According to r2SCAN meta-GGA, MgS2 (space group Pa-3) (temperature: 300) has a lattice thermal conductivity along c at 300 K by the Boltzmann equation in r2SCAN of 11.44 W/(m K).
At the r2SCAN meta-GGA level, WMo$_{3}$ (space group Fm$\bar{3}$m, no. 225) shows a formation energy of 0.0 eV/atom.
According to r2SCAN meta-GGA, CaPt$_{4}$Sn$_{12}$ (space group Im$\bar{3}$, no. 204) has a net magnetic moment of 0.0 μB/atom.
At the r2SCAN meta-GGA level, TiMoC$_{2}$ (space group P6$_{3}$/mmc, no. 194) shows a shear modulus of 222 GPa and a Young's modulus of 538 GPa.
According to DFT (PBEsol), Zr$_{2}$Ge (space group I4/mmm, no. 139) has a volume of 19 Å³/atom.
At the r2SCAN meta-GGA level, TiCd$_{2}$Sb (space group P4/nmm, no. 129) shows a width of the hyperbolic range of photon energy of 0.00 eV, a chroma C* of 6, a lightness L* of 76, a redness a* of 2, a yellowness b* of -5 and a least plasma energy over polarisations of 1.60 eV.
At the r2SCAN meta-GGA level, Zr$_{2}$InC (space group R$\bar{3}$m, no. 166) (spin-orbit: if heavy) shows a phonon-limited resistivity at 300 K along the best direction in r2SCAN, with any correction for spin-orbit coupling of 11.74 μΩ cm, a ratio of the highest to the lowest resistivity by direction in r2SCAN, with any correction for spin-orbit coupling of 3.96, a phonon-limited resistivity at 77 K by Ziman's formula in r2SCAN, with any correction for spin-orbit coupling of 2.11 μΩ cm, a rise of the phonon-limited resistivity with temperature at 300 K in r2SCAN, with any correction for spin-orbit coupling of 0.397 % per K, a Drude lifetime of the electrons at 300 K in r2SCAN, with any correction for spin-orbit coupling of 19.5 fs and a plasma energy in r2SCAN of 4.01 eV.
According to r2SCAN+U, CuNb$_{2}$O$_{6}$ (copper niobate) (space group I222, no. 23) has a largest atomic moment of 0.70 μB, a magnetisation of 0.00 T and a lead of parallel spins over the best other order of -4 meV per magnetic atom.
At the BSE on r2SCAN level, SrBi$_{2}$O$_{6}$ (space group P$\bar{3}$1m, no. 162) shows a linear dichroism of the O K edge of 1.62 Mb and a depth of the O K edge's first peak under the conduction band by the Bethe-Salpeter equation of 0.6 eV.
According to r2SCANh, Mg$_{3}$CdZn$_{4}$Si$_{6}$As$_{12}$S$_{2}$ (space group P1, no. 1) (remark: without LO-TO splitting) has a highest zone-center phonon frequency of 417 cm-1.
According to r2SCAN+rVV10, BaPbW$_{2}$O$_{8}$ (space group I$\bar{4}$, no. 82) has a volume of 16 Å³/atom.
According to r2SCAN meta-GGA, the (11-2) surface of HfZrCu (space group C2/m) has a surface energy of 2.0 J/m2.
According to r2SCAN+rVV10, AlZrTe (space group P4/nmm) has a shear modulus of 50 GPa and a Young's modulus of 127 GPa.
According to r2SCAN meta-GGA, the Sc$_{3}$B$_{5}$C(0001) surface (space group P$\bar{6}$2m, no. 189) has a surface energy of 3.1 J/m2.
At the HSE06+D3 level, PtSe$_{2}$ (platinum diselenide) (space group R$\bar{3}$m, no. 166) shows a formation energy of -0.4 eV/atom.
At the rev-vdW-DF2 level, Na2N (space group Fmm2) shows a density of 1.40 g/cm³, an energy above competing phases of 60 meV/atom and a states at Fermi level of 0.49 per eV per atom.
At the r2SCAN meta-GGA level, AlSi$_{2}$As (space group P3m1, no. 156) shows a density of 3.05 g/cm³, an energy above competing phases of 38 meV/atom, a cohesive energy of 4.22 eV/atom and a states at Fermi level of 0.07 per eV per atom.
At the r2SCAN+rVV10 level, PdBi (space group P63/mmc) shows a net magnetic moment of 0.0 μB/atom.
According to Meep, on r2SCAN, Ti3W2ReSi12 (space group C222) has a wire-grid transmittance at 365 nm of 58 %.
According to DFT-LDA, LaAsO (space group Cmcm, no. 63) has a formation energy of -2.5 eV/atom.
At the r2SCAN+rVV10 level, the Sc$_{2}$Zr$_{8}$Ir$_{9}$AuSb$_{10}$(0 1 0) surface (space group Cm, no. 8) shows a surface energy of 2.0 J/m2.
According to r2SCAN meta-GGA, TaBeB (space group P6$_{3}$/mmc, no. 194) has a bulk modulus of 254 GPa.
According to Boltzmann equation in r2SCAN, Na$_{2}$LaAg(BO$_{3}$)$_{2}$ (space group P2$_{1}$/c, no. 14) has a mean width of the phonons, as a share of their frequency, in r2SCAN at 300 K of 12.5 %.
At the r2SCAN meta-GGA level, CaLa$_{2}$Th(BO$_{3}$)$_{4}$ (space group P$\bar{1}$, no. 2) shows a density of 5.42 g/cm³, an energy above competing phases of 29 meV/atom and a cohesive energy of 7.04 eV/atom.
At the r2SCAN+U level, perovskite-type CdVO$_{3}$ (remark: without LO-TO splitting) shows a highest zone-center phonon frequency of 747 cm-1.
According to r2SCANh, Ba$_{2}$HfTa$_{2}$O$_{6}$(BO$_{3}$)$_{2}$ (space group R$\bar{3}$, no. 148) has a calculated band gap of 5.5 eV.
At the HSE06 hybrid DFT level, Gd$_{7}$ScW$_{12}$O$_{48}$ (space group R3, no. 146) shows a volume of 23 Å³/atom.
According to r2SCAN meta-GGA, Cs$_{2}$SrGeO$_{4}$ (space group P2$_{1}$/m, no. 11) has a density of 4.86 g/cm³, an energy above competing phases of -20 meV/atom and a cohesive energy of 4.51 eV/atom.
At the r2SCAN+rVV10 level, the Sn$_{4}$AsP$_{3}$(0001) surface (space group P$\bar{3}$, no. 147) shows a surface energy of 0.2 J/m2.
According to r2SCAN+rVV10, cubic boron arsenide has a formation energy of -0.1 eV/atom.
At the r2SCAN meta-GGA level, GaMoO$_{2}$ (space group P2/c, no. 13) shows a volume of 12 Å³/atom.
According to r2SCANh, InTaO$_{3}$ (space group Fd$\bar{3}$m, no. 227) has a density of 7.75 g/cm³ and an energy above competing phases of 68 meV/atom.